DFT results

Cs16SeCl11Br4 (C2/m)
functional: HSE12s
computed width of the largest electronic gap close to EF: 2.640 eV
computed HOMO-LUMO gap: 1.664 eV
largest atomic spin magnetic moment: 0.878 Bohr magnetons

ZrP2O6F2 (P-3m1)
functional: rVV10
remark: without LO-TO splitting
highest-frequency Γ mode without LO–TO splitting: 1097 1/cm

ScPdSi(11-20) slab (P-6m2), 4.2 Å thick film
functional: GGA-PBEsol
surface energy σ: 1.85 J m⁻²

KLiO (Cmce), (001) surface, 12.8 Å film
functional: MACE-MPA-0+D3(BJ) (machine-learned potential)
surface energy σ: 1.12 J m⁻²